Simulation summary

ZrF4(100) in the β phase, reaction ZrI2* + F* + HI(g) → ZrI3* + HF(g) at a top Zr atom (originally bonded to 6 F), 1.54 nm² supercell | r²SCAN+rVV10 (remark: not checked against measurements) | reaction energy of the ligand's uptake: 1.34 eV
free-standing wurtzite (P6_3mc) AlN(0001) slab with 6 cation layers, cell: 2×2, cell area: 33 Å², adsorbates per cell: 3 × (Cl⁻ on positive face + H⁺ on negative face) | one-shot HSE06 on r²SCAN+rVV10 orbitals and geometries (remark: this method missed its lab check; sensitive to the arrangement of H; the k-mesh can miss a band edge) | ionisation energy (from the bulk band edge, polarization's positive face): 9.27 eV | ionisation energy (from the bulk band edge, polarization's negative face): 4.83 eV
clean (001) surface of silicon with 2×1 periodicity, reaction Al (second layer) + Si (top layer) → Al (top layer) + Si (second layer) (direct exchange between the top two layers; the two bonded atoms swap places directly, with no adatom or vacancy to help), 2.36 nm² supercell | rev-vdW-DF2//r²SCAN+rVV10 (remark: not checked against measurements) | activation barrier: 1.27 eV | reverse barrier (from an intermediate): 1.64 eV
bare Cu(111), reaction C4H10N* → C4H9* + HN* at a full inhibitor layer of butylamine (bound by BuNH2 → C4H10N* + ½ H2; 6.1 per nm²), 1.48 nm² cell | transition-state theory on rev-vdW-DF2//r²SCAN+rVV10 (remark: r2SCAN+rVV10 missed its lab check on layers' densities and losses; with estimated vibrations) | log10 of the rate constant of the forward reaction in s⁻¹ (250 °C): -5.9
reaction RhCl(CO)2(g) + 4/3 Al(CH3)3(g) → RhAl(s) + 1/3 AlCl3(g) + 2 CO(g) + 4 CH3(g) | optB88-vdW//rev-vdW-DF2 (remark: this method missed its lab check, putting depositions too far uphill) | electronic reaction energy: 4.45 eV | reaction free energy with each gas at 1 bar (200 °C): 1.65 eV | reaction free energy with each gas at 1 bar (300 °C): 1.15 eV | reaction free energy with each gas at 1 bar (400 °C): 0.66 eV
interstitial Cl in amorphous In-Ga oxide (In:Ga = 1:2), at a site where it rests at charge -1 as a chloride ion, with Cl bonded to Ga at 2.33 Å, Fermi level at the conduction band minimum, against ½Cl2 | HSE (remark: a learned potential made the glass; not checked against measurements; one site in one model; includes a lasting rearrangement of the glass) | formation energy (charge -1): -0.25 eV
(2×1)-reconstructed Ge(100) surface with each dimer capped by one OH and one H and all OH on the same side of the row, gain peak (mostly the umbrella of CH3 bonded to Si) in the infrared difference spectrum (after less before, reacting groups only, field normal to the surface, 20 cm-1 line width) of the step O-H* + SiMe3(NMe2) → O-SiMe3* + HNMe2, 1.3 nm² surface cell | r²SCAN+rVV10 (remark: the product may have lower forms) | harmonic wavenumber: 1265 cm-1
an O vacancy in amorphous InGaZnO4 (cooled at 3 K/ps), mean over 6 sites with 1 In + 1 Ga + 2 Zn around the O site | HSE (remark: a learned potential made the glass; not checked against measurements; the RPA puts such levels lower in energy; leaves out sites that trap nothing; some of its traps are shallow in r2SCAN, and may ionise in a larger cell) | transition level below conduction band (+2/0): 0.00 eV | transition level below conduction band (+2/0, after any downhill hop at each charge): -0.13 eV | transition level below conduction band (+2/0, with both charges kept at one site): 0.03 eV
initially adsorbate-free monoclinic HfO2(-111) after uptake of 1.5 HCl per nm², reaction HCl(g) → HCl(surface, split or whole), 1.31 nm² supercell | rev-vdW-DF2//r²SCAN+rVV10 (remark: not checked against measurements) | mean reaction energy (from zero up to this coverage): -1.90 eV | mean reaction energy (from 0.8 per nm² up to this coverage): -1.89 eV
Si(111), with one H on each top Si atom, etch step (*Si)3Si• + CF3I(g) → (*Si)3SiI + CF3(g) (the dangling bond taking I from CF3I), 1.15 nm² cell | r²SCAN+rVV10 | change in the cell's outward dipole (at the transition state, from the surface before the step): -0.04 e Å | Hirshfeld charge of the reacting Si atom (at the transition state): 0.02 e | Hirshfeld charge of the reacting C atom (at the transition state): 0.23 e | Hirshfeld charge of the reacting I atom (at the transition state): 0.09 e | change in the cell's outward dipole (after the step, with any gaseous product gone, from the surface before the step): -0.10 e Å
two-atom system of uncharged Tc and W in free space, lowest-energy electronic solution found, interaction potential in units of the bare nucleus–nucleus Coulomb energy | scalar-relativistic r²SCAN (remark: not checked against measurements; r2SCAN's free Tc atom has a configuration that isn't the lowest in CCSD(T); lacks spin-orbit coupling, which matters here) | screening function (1.1 Å apart): 0.00306 | screening function (1.2 Å apart): 0.00195 | screening function (1.3 Å apart): 0.00119 | screening function (1.4 Å apart): 0.000675 | screening function (1.5 Å apart): 0.000334 | screening function (1.6 Å apart): 0.000114
Heusler Ni2TaAl | GGA-PBEsol (remark: not checked against measurements; the lattice has imaginary phonons at 295 K in one or more functionals) | ballistic conductance per area (across the (001) plane): 0.588 ×10¹⁵ S/m² | ballistic conductance per area (across the (110) plane): 0.623 ×10¹⁵ S/m² | ballistic conductance per area (across the (111) plane): 0.653 ×10¹⁵ S/m² | ballistic conductance per area (mean over all planes): 0.625 ×10¹⁵ S/m²
a bilayer of MoSSe (S-Mo-Se from the bottom) on WSe2 sliding from AbA BaB to AbA CbC stacking, sites lettered from the bottom, anions in capitals, strained to a common lattice | optB86b-vdW (remark: not checked against measurements; sensitive to the choice of valence shells) | interlayer binding energy (in AbA BaB stacking): 25.34 meV/Å² | sliding barrier (out of AbA BaB stacking): 23.54 meV per unit cell | sliding barrier per area (out of AbA BaB stacking): 2.557 meV/Å² | sliding barrier (out of AbA CbC stacking): 6.22 meV per unit cell | peak interlayer shear stress (out of AbA BaB stacking): 566 MPa
amorphous In2O3 (a-In2O3), In atom (neighbours O at 2.09, 2.14, 2.19, 2.19 and 2.64 Å; H at 1.85 Å; nearest metal In at 3.12 Å; 1.85 Å from the defect) at an O vacancy holding one H (charge +1; as H on metal; the missing O was bonded to 3 In; nearest metals In at 1.6 Å, In at 2.2 Å, In at 2.4 Å, In at 3.1 Å and In at 3.8 Å) | r²SCAN (remark: not checked against measurements; a learned potential made the glass; includes a lasting rearrangement of the glass; without the cell's charged background, about 0.2 eV higher per unit of positive charge; with the core hole its sign may differ) | initial-state In 1s binding-energy shift (relative to its element's mean in the defect-free film): 0.41 eV | initial-state In 1s binding-energy shift (relative to the same atom without the defect): 0.24 eV
C14 CaMg2, r2SCAN-relaxed structure | HSE06 + Boltzmann transport with a constant mean free path (remark: the same calculation in r2SCAN missed its lab check) | apparent carrier density from the size of the mean Hall coefficient at 295 K: 2.04 ×10²² cm⁻³ | Hall mobility at 295 K per nm of mean free path: 1.82 cm²/(V s)
amorphous Si2N2O with 1.7 NH2, 3.4 OH and 3.4 NH per nm², recoil ejection of OH from the surface, OH launched as a whole with 7.624 eV along the outward normal, its O having 1 bond to surface Si and lying 1.02 Å below the outermost atom, 1.18 nm² surface cell, T = 0 K, single trajectory | r²SCAN molecular dynamics (remark: a learned potential made the glass) | greatest force pulling the OH back: 4.16 eV/Å | rise of the OH at the greatest force: 0.68 Å | angle of its flight from the normal (as the OH comes clear): 39 degrees | kinetic energy of its lateral motion (as the OH comes clear): 0.37 eV | kinetic energy of its rotation and vibration (as the OH comes clear): 0.04 eV | kinetic energy of the slab (as the OH comes clear): 0.30 eV